Computed values

Sr2LaWO6 in P-1 by r²SCAN+U => d$_{NN}$(W–O) 1.93 angstrom, d$_{NN}$(La–O) 2.30 angstrom, d$_{NN}$(Sr–O) 2.47 angstrom
CoFeS$_{3}$ in #36 by r2SCAN => d$_{NN}$(Co–S) 2.19 angstrom, d$_{NN}$(Fe–S) 2.23 angstrom